At the r²SCAN level, Ga on As's site near the interface of HfO2 on GaAs(110) (5.2 Å into the GaAs from interface 1, the upper (110) face of GaAs against HfO2, at a site bonded to 4 Ga) (remark: one site in one model; one charge is only metastable; the same calculation in HSE06 missed its lab check) shows a +1/0 CTL relative to the GaAs VBM of -0.10 eV.

At the HISS level, P vacancy (V_P) near the heterojunction of pseudomorphic In₀.₅Ga₀.₅P with GaAs(001) (6.3 Å into the In0.5Ga0.5P from interface 1, at a site bonded to 2 Ga + 2 In) (remark: one site in one model; the same calculation in HSE06 missed its lab check) shows a +1/-1 CTL relative to the GaAs VBM of 1.12 eV.

According to HSE, O interstitial near the interface between Al₂O₃ and Ga-terminated GaAs(001) (0.5 Å into the GaAs from interface 2, the lower cation-terminated (001) face of GaAs against Al2O3, bonded to 1 As + 1 Ga at charge 0, bonded to 1 Al + 2 Ga at charge -2) (remark: one site in one model; a metastable level; its depth differs with its charge; this method missed its lab check) has a -1/-2 CTL relative to the GaAs VBM of 0.31 eV, a (-1/-2) charge transition level below the CBM of GaAs of 0.93 eV, a Fermi level above the amorphous Al₂O₃ VBM at which charge states -1 and -2 have equal formation energy of 3.08 eV and a trap depth below the conduction band of amorphous Al₂O₃, -1/-2 transition of 2.36 eV.

According to HISS, an As vacancy near the interface of pseudomorphic Al0.25Ga0.75As on GaAs(001) (2.1 Å into the Al0.25Ga0.75As from interface 1, at a site bonded to 1 Al + 3 Ga) (remark: one site in one model; not converged with the cell's size; the same calculation in HSE06 missed its lab check) has a +1/-1 CTL relative to the GaAs VBM of 0.91 eV and a -1/-3 CTL relative to the GaAs VBM of 1.36 eV.